The band of the C-H stretch of CH2 bonded to C and N (the lower in wavenumber of 2 such; 3 modes per cell) at the reacting site after the step O-H* + Hf(NEt2)4 → O-Hf(NEt2)3* + HNEt2 on low-cristobalite SiO2(101) (single-silanol coverage: 4.9 nm⁻²) (A_cell = 1.6 nm²) was studied in r²SCAN+rVV10 (remark: not checked against measurements; the product may have lower forms), where its IR intensity per cell with the field normal to the surface equals 80 km/mol.